r2SCAN run on CoNi2 [I41/amd], (001) surface, 20.7 Å film finished: surface energy = 2.52 J/m²
PBEsol run on orthorhombic K8Na3LiP4 [Imm2, orthorhombic] finished: mean electron effective mass = 0.14 electron masses
PBEsol run on PbCl2-type EuCl2, neutral v_{Cl} (12-fold site), 24-atom cell finished: net spin moment of the cell = 57 μB, largest spin moment on one atom = 6.939 μB
HSE06 run on Pb2HgS2I2 [C2/m], neutral Pb-on-Hg antisite, 35-atom cell finished: calculated widest gap near the Fermi level = 2.548 eV, calculated gap between filled and empty levels = 2.548 eV